Computed values

formula  system  method  remark  minimum O–Hf bond length [Å]  largest bond length d(O–Hf) [Å]  distance from surface O to the bonded Si atom of the adsorbate [Å]
bare monoclinic HfO2(001)  surface O atom (bonded to 2 Hf, and to Si of the adsorbate; 0.2 Å below the adsorbate-free surface's top heavy atom; one of 2 alike) beside intact adsorbed Si2Cl6, coverage 0.95 per nm²  r2SCAN+rVV10  the surface is metastable, as it has a lower form; at best metastable, as a reacted form is lower  2.16  2.44  1.79